Computed values

* Ru7B3 [P63mc], P substituting for B, 1 in 12: r2SCAN substitutional energy 0.08 eV
* NbIr [P4/mmm], Hf substituting for Nb, 1 in 16: HSE06 substitutional energy -0.61 eV
* NpH3 [P-3m1], Sr on the Np site, 1 of 12 replaced: PBEsol substitutional energy -0.67 eV
* chalcopyrite ZnGeP2 [I-42d], Te on the Ge site, 1 of 8 replaced: MACE-MPA-0+D3(BJ) (machine-learned potential) substitutional energy 2.26 eV
* Ta2NbVN4 [P-6m2], Mo substituting for V, 1 in 4: HSE06 substitutional energy 1.61 eV
* Mg2NiBr6 [C2/m], Te on the Br site (next to 2 Mg and 1 Ni), 1 of 18 replaced: r2SCAN+rVV10 substitutional energy 2.94 eV
* ordered Ga0.625Al0.375P0.625As0.375 [Pm], Si on the P site (site 5 of 5), 1 of 10 replaced: SevenNet-l3i5 (machine-learned potential) substitutional energy 0.78 eV
* AgCuInGaSe4 [I-4], Zn on the Cu site, 1 of 4 replaced: PBEsol+D3(BJ) (remark: doubtful: it includes the strain energy of another functional's geometry) substitutional energy -0.03 eV
* La3ScZn4 [P4/mmm], Ti substituting for Sc, 1 in 4: PET-OMAD-S (machine-learned potential) substitutional energy 0.45 eV
* Cr3Si [Pm-3n], Ge substituting for Cr, 1 in 24: vdW-DF-cx (remark: doubtful: it includes the strain energy of another functional's geometry) substitutional energy 2.06 eV
* Ba2IrO4 [I4/mmm], Si on the O site (next to 1 Ir), 1 of 20 replaced: PBEsol substitutional energy 6.30 eV
* Cu7Ge [Fm-3m], Sb on the Ge site, 1 of 4 replaced: PET-OMat-S (machine-learned potential) substitutional energy 0.58 eV